Calculated properties

compound; space group; functional; magnetic moment per atom [Bohr magnetons per atom]
Sr₃Ag₁₀S₂F₄; I4/mmm; r2SCAN; 0.0